First-principles data

O6TiZr2 (space group No. 21) by GGA-PBEsol => mass per unit volume 2.594 g/cm³, average nearest-neighbor distance 1.873 angstrom, lattice parameter a 6.121 angstrom, length of lattice vector b 10.30 angstrom, cell parameter along the c axis 6.625 angstrom, mean Zr-site bond distance (CN = 4) 1.955 angstrom
alpha-Bi by GGA-PBE => mass per unit volume 9.489 g/cm³, average nearest-neighbor distance 3.105 angstrom, lattice parameter a 4.580 angstrom, mean Bi-site bond distance (CN = 3) 3.105 angstrom [experiment: density = 9.78 g/cm³ (printed as specific gravity), a = 4.55, c = 11.86 Å (trigonal)]
PbSi5 (space group No. 156) by r²SCAN => mass per unit volume 4.206 g/cm³, average nearest-neighbor distance 2.395 angstrom, lattice parameter a 4.001 angstrom, cell parameter along the c axis 9.898 angstrom, mean Pb-site bond distance (CN = 4) 2.583 angstrom
GeSb2Sc2Te7 (space group No. 164) by rev-vdW-DF2 => mass per unit volume 5.888 g/cm³, average nearest-neighbor distance 2.949 angstrom, lattice parameter a 4.200 angstrom, cell parameter along the c axis 23.98 angstrom, mean Sc-site bond distance (CN = 6) 2.957 angstrom
In3GaTe4 (space group P3m1) by PBE+D3(BJ) => mass per unit volume 5.651 g/cm³, average nearest-neighbor distance 2.761 angstrom, lattice parameter a 4.249 angstrom, cell parameter along the c axis 17.38 angstrom, mean Te-site bond distance (CN = 3) 2.818 angstrom
CaSe4Y2 (space group No. 227) by GGA-PBEsol => mass per unit volume 4.242 g/cm³, average nearest-neighbor distance 2.806 angstrom, lattice parameter a 11.87 angstrom, mean Ca-site bond distance (CN = 4) 2.790 angstrom [experiment: CaSe4Y2 (Yb3Se4 type): density = 4.47 g/cm³ (X-ray)]
Al5GaN6 (space group No. 156) by GGA-PBEsol => mass per unit volume 3.763 g/cm³, average nearest-neighbor distance 1.899 angstrom, lattice parameter a 3.125 angstrom, cell parameter along the c axis 15.07 angstrom, mean Al-site bond distance (CN = 4) 1.898 angstrom
AsCa3Ge (space group No. 221) by GGA-PBE => mass per unit volume 2.667 g/cm³, average nearest-neighbor distance 2.980 angstrom, lattice parameter a 5.504 angstrom, mean As-site bond distance (CN = 6) 2.752 angstrom
B2 AuMg (space group Pm-3m) by GGA-PBEsol => mass per unit volume 10.64 g/cm³, average nearest-neighbor distance 2.820 angstrom, lattice parameter a 3.257 angstrom, mean Mg-site bond distance (CN = 8) 2.820 angstrom [experiment: a = 3.259 Å (CsCl type)]
AlCoRu (space group No. 216) by GGA-PBEsol => mass per unit volume 6.879 g/cm³, average nearest-neighbor distance 2.447 angstrom, lattice parameter a 5.652 angstrom, mean Ru-site bond distance (CN = 8) 2.447 angstrom
F6NbScZr2 (space group No. 38), under an applied pressure of 3 GPa by rVV10 => mass per unit volume 5.198 g/cm³, average nearest-neighbor distance 2.223 angstrom, minimum first-shell coordination distance d_min of Zr 2.147 angstrom, distance from zirconium to the furthest atom in its first coordination sphere 2.434 angstrom, volumetric strain -12.13 %
N2TiW (space group No. 187) by GGA-PBEsol => mass per unit volume 11.17 g/cm³, average nearest-neighbor distance 2.130 angstrom, lattice parameter a 2.868 angstrom, cell parameter along the c axis 5.421 angstrom, mean Ti-site bond distance (CN = 6) 2.159 angstrom
O5VW (space group No. 107) by LDA => mass per unit volume 4.699 g/cm³, average nearest-neighbor distance 1.791 angstrom, lattice parameter a 5.025 angstrom, cell parameter along the c axis 8.812 angstrom, mean V-site bond distance (CN = 5) 1.798 angstrom
AlCr2O4 (space group No. 141) by GGA-PBE => mass per unit volume 4.528 g/cm³, average nearest-neighbor distance 1.881 angstrom, lattice parameter a 5.912 angstrom, cell parameter along the c axis 8.182 angstrom, mean Cr-site bond distance (CN = 6) 2.067 angstrom
Ag2InGaTe4 (space group Ama2) by GGA-PBE => mass per unit volume 5.618 g/cm³, average nearest-neighbor distance 2.728 angstrom, lattice parameter a 9.146 angstrom, length of lattice vector b 9.117 angstrom, cell parameter along the c axis 12.91 angstrom
Mg7Ta (space group No. 225), uniaxial strain ∥ [001]: +3% by GGA-PBE => mass per unit volume 3.430 g/cm³, average nearest-neighbor distance 3.068 angstrom, minimum first-shell coordination distance d_min of Mg 3.068 angstrom, distance from magnesium to the furthest atom in its first coordination sphere 3.131 angstrom, average lateral strain -1.056 %
BiFe2O6P (space group No. 160), non-spin-polarized by GGA-PBEsol => mass per unit volume 6.211 g/cm³, average nearest-neighbor distance 1.756 angstrom
O2S (space group No. 96) by GGA-PBEsol => mass per unit volume 1.781 g/cm³, average nearest-neighbor distance 1.454 angstrom [experiment: O2S (phase not stated): density = 1.9 g/cm³]
AlNi4Ti (space group No. 216) by r²SCAN => mass per unit volume 7.175 g/cm³, average nearest-neighbor distance 2.463 angstrom, lattice parameter a 6.593 angstrom, mean Ni-site bond distance (CN = 6) 2.331 angstrom
rock salt NV (space group No. 225) by GGA-PBE => mass per unit volume 6.124 g/cm³, average nearest-neighbor distance 2.065 angstrom, lattice parameter a 4.130 angstrom, mean V-site bond distance (CN = 6) 2.065 angstrom [experiment: density = 6.1 g/cm³ (300 K), a = 4.139 Å (face centred cubic)]
hexagonal BN, input structure in space group P63/mmc by rev-vdW-DF2 => mass per unit volume 2.307 g/cm³, average nearest-neighbor distance 1.449 angstrom, lattice parameter a 2.510 angstrom, cell parameter along the c axis 6.547 angstrom, shortest B nearest-neighbor distance 1.449 angstrom [experiment: density = 2.3 g/cm³ (hexagonal, theoretical full density), a = 2.5, c = 6.6 Å (hexagonal (h-BN))]
As3Ga2In (space group No. 156) by GGA-PBEsol (remark: doubtful) => mass per unit volume 5.398 g/cm³
GaSbSe2Te (space group No. 160) by PBE+D3(BJ) => mass per unit volume 6.243 g/cm³, average nearest-neighbor distance 2.736 angstrom, lattice parameter a 3.972 angstrom, cell parameter along the c axis 27.87 angstrom, mean Ga-site bond distance (CN = 6) 2.768 angstrom
BaSrHfPbO6 (space group F-43m) by r²SCAN => mass per unit volume 7.947 g/cm³, average nearest-neighbor distance 2.244 angstrom, lattice parameter a 8.390 angstrom, mean Pb-site bond distance (CN = 6) 2.144 angstrom
BrCsI2Sn (space group No. 74), ordered Imma structure by GGA-PBEsol => mass per unit volume 4.477 g/cm³, average nearest-neighbor distance 3.221 angstrom, lattice parameter a 8.419 angstrom, length of lattice vector b 12.29 angstrom, cell parameter along the c axis 8.395 angstrom
HgMg3S2Te2 (space group No. 156) by GGA-PBEsol => mass per unit volume 4.399 g/cm³, average nearest-neighbor distance 2.565 angstrom, lattice parameter a 4.304 angstrom, cell parameter along the c axis 13.95 angstrom, mean Mg-site bond distance (CN = 4) 2.621 angstrom
In2O3 (space group No. 160) by GGA-PBE => mass per unit volume 6.595 g/cm³, average nearest-neighbor distance 2.153 angstrom, lattice parameter a 3.553 angstrom, cell parameter along the c axis 19.18 angstrom, In-site bond distance averaged over the first neighbor shell 2.206 angstrom [experiment: In2O3 (bcc, Ia-3): density = 7.18 g/cm³]
TaZrTi2Si4 (space group Pmmm) by GGA-PBEsol => mass per unit volume 6.490 g/cm³, average nearest-neighbor distance 2.590 angstrom, lattice parameter a 3.637 angstrom, length of lattice vector b 4.481 angstrom, cell parameter along the c axis 7.538 angstrom, mean Ta-site bond distance (CN = 12) 2.848 angstrom
CoHfLa2O6 (space group No. 123) by GGA-PBEsol => mass per unit volume 8.197 g/cm³, average nearest-neighbor distance 2.080 angstrom, lattice parameter a 3.975 angstrom, cell parameter along the c axis 7.837 angstrom, mean Hf-site bond distance (CN = 6) 2.003 angstrom
cubic SrSnO3 (space group Pm-3m) by GGA-PBEsol => mass per unit volume 6.292 g/cm³, average nearest-neighbor distance 2.200 angstrom, lattice parameter a 4.064 angstrom, mean Sn-site bond distance (CN = 6) 2.032 angstrom [experiment: SrSnO3 (perovskite, Pnma): density = 6.434 g/cm³ (from unit-cell volume)]
S2Se2SnTi (space group No. 156) by rVV10 => mass per unit volume 4.607 g/cm³, average nearest-neighbor distance 2.587 angstrom, lattice parameter a 3.685 angstrom, cell parameter along the c axis 11.91 angstrom, mean Ti-site bond distance (CN = 6) 2.556 angstrom
Bi2Cd3Cl8S2 (space group No. 12) by r²SCAN+D3(BJ) => mass per unit volume 4.697 g/cm³, average nearest-neighbor distance 2.601 angstrom, lattice parameter a 12.94 angstrom, length of lattice vector b 7.573 angstrom, cell parameter along the c axis 9.079 angstrom, interaxial angle β in the conventional cell 118.8 deg